Computed values

compound & system & functional & remark & base-10 logarithm of the Mo$_{2}$N(001)-to-HfO$_{2}$ uptake rate ratio at 250 °C & base-10 logarithm of the Mo$_{2}$N(001)-to-HfO$_{2}$ uptake rate ratio at 400 °C & base-10 logarithm of the Mo$_{2}$N(001)-to-HfO$_{2}$ uptake rate ratio at 550 °C \\
\hline
bare β-Mo2N(001) versus amorphous HfO2 with 6.7 OH per nm² & initial uptake of MoO2Cl2 with no inhibitor, P$_{prec}$ = 10 Pa & transition-state theory on r2SCAN+rVV10 (no better than guessing on published processes) & this method missed its lab check on sticking probabilities; first steps on ideal surfaces, not a film's selectivity; one patch of a glass that a learned potential made; the slab has a lower form; this approach missed its lab check on selectivity; uptake on Mo2N(001) may be too high & 0.0 & 0.0 & 0.0 \\